Na3LiTh2S6 (No. 12)
functional: r2SCAN meta-GGA
electron effective mass: 0.99 m_e

BaCeW2N6 (Amm2)
functional: r2SCAN meta-GGA
electron effective mass: 0.27 m_e

MgZn3Se4 (No. 215)
functional: r2SCAN meta-GGA
electron effective mass: 0.16 m_e

BaSrYSbO6 (F-43m)
functional: r2SCAN meta-GGA
electron effective mass: 0.41 m_e

KPrSeS (No. 160)
functional: r²SCAN+rVV10
electron effective mass: 0.55 m_e

TiO2 (No. 62)
functional: r2SCAN meta-GGA
electron effective mass: 4.20 m_e
experiment: TiO2 (anatase, I41/amd): electron mass 1 m_e (approximate)

KFePdF6 (P312)
functional: r²SCAN+U
electron effective mass: 22.00 m_e

C4H9N3O6 (P1)
functional: r²SCAN+rVV10
electron effective mass: 17.00 m_e

CsGaCrF6 (No. 74)
functional: r²SCAN+U
electron effective mass: 0.93 m_e

SbTeSe (No. 12)
functional: HSE06 + spin-orbit coupling
electron effective mass: 0.20 m_e

C16H12N2O5Pb (No. 15)
functional: r²SCAN+rVV10
electron effective mass: 2.80 m_e

SiSe2 (I4/mcm)
functional: r²SCAN+rVV10
electron effective mass: 0.58 m_e

Sr2GeO4 (P21/c)
functional: r2SCAN meta-GGA
electron effective mass: 0.42 m_e

KGeIO6 (No. 149)
functional: r2SCAN meta-GGA
electron effective mass: 0.68 m_e

CrCmS3 (No. 62)
functional: r2SCAN meta-GGA
electron effective mass: 0.56 m_e

Rb3CrCl6 (No. 167)
functional: r²SCAN+U+rVV10
electron effective mass: 10.00 m_e